DFT results

The recoil ejection of O from the surface of Ru(0001), with a quarter layer of O in hcp hollows (2×2) (kick 50° from the outward normal at a random open azimuth to the O atom, which has 3 O-Ru bonds to the surface and is outermost, 1.01 nm² cell at 0 K, one trajectory after a recoil of 13.49 eV) was studied in r²SCAN molecular dynamics, where its normal component of the O kinetic energy after 6.48 fs equals 4.48 eV, its normal component of the O kinetic energy after 14.29 fs equals 2.45 eV, its normal component of the O kinetic energy after 25.42 fs equals 1.17 eV, its normal component of the O kinetic energy after 41.81 fs equals 0.60 eV and its normal component of the O kinetic energy after 60.58 fs equals 0.50 eV.